Computed values

DFT-r2SCAN predicts that DySF in P4/nmm (remark: 4f levels left out) has a computed electronic band gap of 1.70 eV.
DFT-HSE06 gives Na$_2$SeS in P$\bar{3}$m1 a computed electronic band gap of 1.79 eV.
DFT-r2SCAN predicts that CaYSc$_4$O$_8$ in P2$_1$/m has a computed electronic band gap of 0.00 eV.
DFT-HSE06 gives La3ZnAlO7 in P63 a computed electronic band gap of 4.97 eV.